Simulation summary

PBE0-D3(BJ)/SMD//B3LYP-D4 with 12 explicit outer waters gives [Fe(H₂O)₆]^3+ + C₄H₅NO₄^2- = [Fe(C₄H₅NO₄)(H₂O)₃]^+ + 3 H₂O (aqueous) (ligand, in any protonation state: L-aspartate) (remark: the same calculation in ωB97M-V/SMD missed its lab check; the method's mean absolute error on like measurements is 2.2 log units) a binding constant expressed as log10 K at 25 °C of 17.3.
ωB97M-V/SMD//B3LYP-D4 with 12 explicit outer waters predicts that the aqueous equilibrium [Ag(H2O)4]⁺ + SO4²⁻ ⇌ [Ag(SO4)(H2O)3]⁻ + H2O (ligand, in any protonation state: sulfate) (remark: this method missed its lab check; the method's mean absolute error on like measurements is 1.8 log units) has a binding constant expressed as log10 K at 25 °C of -0.5 and a standard Gibbs energy of reaction (ΔrG°) at 25 °C of 2.6 kJ/mol.
LC-ωPBE-D3(BJ)/SMD//B3LYP-D4 with no outer waters gives [Cu(H₂O)₆]²⁺ + HO₂⁻ = [Cu(HO₂)(H₂O)₄]⁺ + 2 H₂O (aqueous) (ligand, in any protonation state: peroxide) (remark: the same calculation in ωB97M-V/SMD missed its lab check; the method's mean absolute error on like measurements is 8.8 log units) a binding constant expressed as log10 K at 25 °C of 18.0.
ωB97M-V/SMD//B3LYP-D4 with no outer waters predicts that the aqueous equilibrium [Cu(C3H2O4)(H2O)2]⁻ + C3H2O4²⁻ ⇌ [Cu(C3H2O4)2(H2O)]³⁻ + H2O (ligand, in any protonation state: malonate) (remark: this method missed its lab check; the method's mean absolute error on like measurements is 8.1 log units) has a binding constant expressed as log10 K at 25 °C of 3.2 and a standard Gibbs energy of reaction (ΔrG°) at 25 °C of -18.1 kJ/mol.
ωB97M-V/SMD//B3LYP-D4 with no outer waters gives [Ca(H₂O)₉]²⁺ + H₃SiO₄⁻ = [Ca(H₃SiO₄)(H₂O)₆]⁺ + 3 H₂O (aqueous) (ligand, in any protonation state: silicate) (remark: this method missed its lab check; the method's mean absolute error on like measurements is 8.1 log units) a binding constant expressed as log10 K at 25 °C of 8.9 and a standard Gibbs energy of reaction (ΔrG°) at 25 °C of -50.7 kJ/mol.
ωB97M-V/SMD//B3LYP-D4 with 12 explicit outer waters gives the aqueous equilibrium [Fe(H2O)6]³⁺ + Br⁻ ⇌ [FeBr(H2O)5]²⁺ + H2O (remark: this method missed its lab check; the method's mean absolute error on like measurements is 1.8 log units) a binding constant expressed as log10 K at 25 °C of 0.0 and a standard Gibbs energy of reaction (ΔrG°) at 25 °C of 0.2 kJ/mol.
PBE0-D3(BJ)/SMD//B3LYP-D4 with no outer waters predicts that the substitution of NO₃⁻ for H₂O in aqueous [In(H₂O)₆]³⁺ to form [In(NO₃)(H₂O)₅]²⁺ (ligand, in any protonation state: nitrate) (remark: the same calculation in ωB97M-V/SMD missed its lab check; the method's mean absolute error on like measurements is 8.8 log units) has a binding constant expressed as log10 K at 25 °C of 2.7.
DLPNO-CCSD(T)/CBS//B3LYP-D4 plus ωB97M-V/SMD solvation with no outer waters gives inner-sphere complex formation in water ([Ir(H₂O)₆]³⁺ + Cl⁻ ⇌ [IrCl(H₂O)₅]²⁺ + H₂O) (remark: the same calculation in ωB97M-V/SMD missed its lab check; the method's mean absolute error on like measurements is 9.5 log units; a structure keeps a stray imaginary mode) a binding constant expressed as log10 K at 25 °C of 18.9.